Calculated properties

| Crystal | Space group | Case | Theory | Remark | Result |
|---|---|---|---|---|---|
| HfO2 | Pca21 | Sc on Hf's site next to Sr on Hf's site, in its lowest form at each charge | HSE06 | the pair may not be bound; its two charges lie on unlike sites or axes; not checked against measurements | (−/3−) level relative to the valence band maximum 1.63 eV; d(ET − EV)/dp, -1/-3 level 8 meV/GPa; pressure coefficient of the energy separation from the (-1/-3) level up to the CBM 1 meV/GPa |
| cubic scandium sesquioxide | Ia-3, #206 | Mg_Sc, Sc site surrounded by 6 O atoms averaging 2.12 Å away, m_tot(q = 0) = 1 μB, m_tot(q = -1) = 0 μB, q = 0 not in its ground-state configuration | HSE06 | the same atoms are lower as another defect; the host itself traps this carrier about as well | (0/−) level relative to the valence band maximum 0.60 eV; (0/−) level's depth below the conduction band minimum 5.11 eV |
| Ge4SeS3 | P-1, #2 | As_Ge, at the 2i position of the ordered alloy, a site surrounded by 2 S and 1 Se atoms at 2.47 Å on average | r2SCAN+rVV10 with HSE06 band edges | this method missed its lab check | (+/−) level relative to the valence band maximum 1.01 eV; (+/−) level's depth below the conduction band minimum 0.61 eV |
| Mn interstitial impurity inside a free-standing trigonal-prismatic (2H) MoSe2 monolayer | - | - | dielectric-dependent range-separated hybrid r2SCAN | the same atoms are lower as another defect; such values missed their lab check | (+/0) level relative to the valence band maximum 0.90 eV; (+/0) level's depth below the conduction band minimum 1.53 eV; absolute (+1/0) transition level (vacuum level = 0) -5.08 eV; (0/−) level relative to the valence band maximum 1.98 eV; (0/−) level's depth below the conduction band minimum 0.46 eV; absolute (0/-1) transition level (vacuum level = 0) -4.01 eV |